Calculated properties

HSE06 run on ThN2H2 (space group Pa-3, cubic) finished: theoretical least direct gap = 4.30 eV
HSE06 run on ordered Cs0.8Rb0.2F (space group I4/m, tetragonal) finished: theoretical least direct gap = 7.40 eV
HSE06 run on BaGaGeH (space group P3m1, trigonal) finished: theoretical least direct gap = 0.95 eV
HSE06 run on Ba2SiSe4 (space group Pnma) finished: theoretical least direct gap = 3.10 eV
HSE06 run on PbSi2O6 (space group P4_2/mnm, tetragonal) finished: theoretical least direct gap = 3.19 eV
HSE06 run on cesium zinc sulfide Cs2Zn3S4 (space group Ibam, orthorhombic) finished: theoretical least direct gap = 3.99 eV
HSE06 run on thallium gallium aluminum oxide Tl2GaAlO4 (space group R3, rhombohedral) finished: theoretical least direct gap = 3.73 eV, density = 7.68 g/cm³, energy above competing phases = 4 meV/atom
HSE06 run on BaGa2SiTe6 (space group I222, orthorhombic) finished: theoretical least direct gap = 0.82 eV
r2SCAN run on rubidium lithium bismuth oxide RbLiBi2O6 (space group R3, rhombohedral) finished: theoretical least direct gap = 2.22 eV
HSE06 run on GeOF2 (space group P21/c) finished: theoretical least direct gap = 5.40 eV
HSE06 run on CuN3 (cuprous azide) (space group Cmcm, orthorhombic) finished: theoretical least direct gap = 3.62 eV [experiment: CuN3 (I41/a): band gap = 4.17 eV]
HSE06 run on Cu2P2Cl (space group P2_1/c, monoclinic) finished: theoretical least direct gap = 2.16 eV
HSE06 run on BiAlTeO6 (space group P312) finished: theoretical least direct gap = 4.02 eV
r2SCAN+rVV10 run on cesium cadmium sulfide Cs2CdS2 (space group I4/mmm, tetragonal) finished: theoretical least direct gap = 2.20 eV
HSE06 run on chalcopyrite-type LiPN2 finished: theoretical least direct gap = 6.04 eV
r2SCAN+rVV10 run on lithium technetium oxide Li3TcO5 (space group P1, triclinic) finished: theoretical least direct gap = 0.87 eV
HSE06 run on YNiSb (space group F-43m) finished: theoretical least direct gap = 1.53 eV
r2SCAN run on calcium magnesium aluminum oxide CaMg2Al6O12 (space group P-6, hexagonal) finished: theoretical least direct gap = 3.87 eV
HSE06 run on sodium magnesium vanadium oxide NaMg4V3O12 (space group I-42d, tetragonal) finished: theoretical least direct gap = 5.03 eV
HSE06 run on CaPbGe2Cl14 (space group P-31c) finished: theoretical least direct gap = 3.05 eV
HSE06 run on LaBi(PO4)2 (space group I-4m2, tetragonal) finished: theoretical least direct gap = 6.10 eV
r2SCAN run on Na2SbF5 (sodium pentafluoroantimonate) (space group P1, triclinic) finished: theoretical least direct gap = 5.28 eV
HSE06 run on vacancy-ordered double perovskite cesium hexabromotellurate finished: theoretical least direct gap = 2.77 eV